r²SCAN predicts that ZnSiPAs (space group Cc) has a mean electronic relative permittivity of 10.22 and a long-wavelength refractive index (mean over directions) of 3.196.
GGA-PBEsol predicts that calcium aluminum telluride (CaAl2Te4) (space group P4/nbm) ((001)-plane biaxial strain: -1%) (remark: doubtful) has a mean electronic relative permittivity of 8.952 and a long-wavelength refractive index (mean over directions) of 2.992.